r²SCAN run on Hf2Ti2N3 (#12) finished: enthalpy of formation = -1.7 eV per atom
r2SCAN's bands fitted to HSE06's (with spin-orbit coupling) run on Ba2LaAg5Se6 (#12) finished: HSE06+SOC band gap of the bands used = 1.93 eV